Computed values

formula; symmetry; case; theory; remark; result
pair of neutral Li and Ti atoms in vacuum; -; lowest electronic state found, relative to the separate atoms; scalar-relativistic r2SCAN; "not checked against measurements; r2SCAN's free Ti atom has a configuration that isn't the lowest in CCSD(T)"; "interaction energy at a separation of 1.8 Å 0.810 eV; interaction energy at a separation of 2 Å 0.064 eV; interaction energy at a separation of 2.2 Å -0.384 eV"
third intermediate in the aqueous cleavage of the Si-O bond of SiF3-OGe(OH)3 (a cluster model of SiGe's oxide) by F⁻; -; "3 further explicit waters, etchant at 1 mol/L, associative path; at this point: adduct"; ωB97M-V/SMD//B3LYP-D4; -; "Wiberg bond order between the central Si and the leaving O 0.34; q_IAO(central Si) 1.98 e; IAO partial charge of the leaving oxygen atom -0.80 e"
the aqueous equilibrium [Ti(OH)4(H2O)2] + C2H5NO2 ⇌ [Ti(C2H4NO2)(OH)3(H2O)] + 2 H2O; -; ligand, in any protonation state: acetohydroxamate; ωB97M-V/SMD//B3LYP-D4 with 12 explicit outer waters plus a DLPNO-CCSD(T) correction found without them; not checked against measurements, and ωB97M-V/SMD's mean absolute error on binding constants is 1.8 log units; base-10 logarithm of the equilibrium constant at 25 °C 13.0
gas-phase reaction GaH2(NiPr2) → GaH2 + NiPr2; -; -; ωB97M(2)//PBE0-D3(BJ); not checked against measurements; bond dissociation enthalpy (BDE) at 298 K 341.0 kJ mol⁻¹
hydroxylated monoclinic HfO2(-111) surface (2.3 terminal OH/nm², 2.3 bridging OH/nm²); -; "surface Hf atom (bonded to 6 O, and to O of the adsorbate; 1.8 Å below the adsorbate-free surface's top heavy atom) beside the adsorbed product of the step (O)2Hf(NEtMe)2* + H2O → (O)2Hf(NEtMe)(OH)* + HNEtMe (earlier: Hf(NEtMe)4 binds at O-H and loses NEtMe as HNEtMe, then the grafted group loses NEtMe as HNEtMe to another O-H), coverage 0.76 per nm²"; HSE06 ΔSCF on r2SCAN+rVV10 geometries; "its lab check passed, but had no case like this; the product may have lower forms; less sure for a transition metal in a compound"; binding energy offset of the hafnium 4f7/2 photoemission peak from the substrate's own peak 0.12 eV
VSi2; P6_222, #180; Cu dopant on a Si site; DFT-r2SCAN; not checked against measurements; "E_f − E_f,min for Cu sites, V-rich limit bounded by zero native defect formation energy 0.00 eV; E_f − E_f,min for Cu sites, Si-rich limit bounded by zero native defect formation energy 2.47 eV; formation energy above that of the most favorable Cu site, for chemical potentials at the middle of their allowed range 0.00 eV"
otherwise hydrogen-terminated 4H-SiC(0001) surface with steps one bilayer high; -; "reaction SiCl3CH3(g) → SiCl2CH3* + Cl* (dissociative adsorption; SiCl2CH3 goes to the C atom and Cl to the Si atom) at an atom of a step's edge and a top atom bonded to it (bare C and bare Si), 2.62 nm² cell"; transition-state theory on rev-vdW-DF2//r2SCAN+rVV10; r2SCAN+rVV10 missed its lab check on barriers; "log10 of the reaction rate per free site in s⁻¹ from the gas at 1 Torr and 1100 °C 1.3; log10 of the reaction rate per free site in s⁻¹ from the gas at 1 Torr and 1350 °C 1.3; log10 of the reaction rate per free site in s⁻¹ from the gas at 1 Torr and 1600 °C 1.3; log₁₀ of the first-order rate constant for reaction from the adsorbed state, in s⁻¹, at 1100 °C 10.6; log₁₀ of the first-order rate constant for reaction from the adsorbed state, in s⁻¹, at 1350 °C 10.8; log₁₀ of the first-order rate constant for reaction from the adsorbed state, in s⁻¹, at 1600 °C 10.9"
low-density a-InGaZnO4 model with ρ = 4.75 g·cm⁻³; -; "In atom (bonded to 4 O and 1 H; to 5 O without the defect; 1.98 Å from the defect) at an O vacancy holding two H (charge 0; as two H on metals; the missing O was bonded to 2 In and 1 Ga; nearest metals Ga at 1.7 Å, In at 2.0 Å, In at 2.4 Å, Ga at 3.3 Å and Zn at 3.8 Å)"; LAK on r2SCAN geometries; "such values missed their lab check, which had only other elements; a learned potential made the glass"; ¹¹⁵In nuclear quadrupole coupling constant (C_Q) -129 MHz
ZnO; -; Zr dopant on a Zn site, in its lowest form at each charge; DFT-r2SCAN; not checked against measurements; "charge-state +2 relaxation volume, Fermi level pinned to the valence band edge 13.2 Å^3; defect relaxation volume in charge state +2 at EF = E_CBM 16.5 Å^3; slope of defect formation energy vs. (001) biaxial tensile strain, charge state +2, Fermi level at VBM -192 meV/%; linear coefficient of E_f(ε) for uniaxial stress in the [100] direction, ε > 0 in tension, charge state +2, εF at the VBM -50 meV/%"
Si(111):H with one H per top Si; -; etch step (*Si)SiBr3 + HF(g) + H2O(g) → *SiH + H2O(g) + SiBr3F(g) (HF breaking the last Si-Si back bond, with H2O as the proton's relay), 1.15 nm² cell; ωB97M-V//r2SCAN+rVV10; "r2SCAN+rVV10 missed its lab check on barriers; a higher saddle may lie on the way; the saddle covers only a later part of the step; the saddle covers only part of the step"; energy barrier of the back reaction from the adsorbed products 2.81 eV
bcc Mo Σ13(510)[001] symmetric tilt GB with Si solute; -; interstitial, 3.95 solute atoms per nm²; DFT-r2SCAN; -; "min. Si-Mo interatomic distance, d_min 2.50 angstrom; q_Bader(Si solute) -0.58 e; normal expansion relative to the clean grain boundary 0.38 angstrom"
β-Ga2O3; C2/m, #12; Sb dopant on a Ga site, charge +2, on the Ga site with 6 O at 1.94 to 2.07 Å, atom: O with 3 Ga at 1.93 to 2.19 Å and 1 Sb at 2.02 Å, 2.0 Å from the defect; HSE06 ΔSCF on r2SCAN geometries; such values missed their lab check; "oxygen 1s core-electron binding energy minus its value at the same site in the defect-free lattice 1.43 eV; O 1s core-level binding energy shift relative to the average over O sites in the perfect crystal 1.53 eV"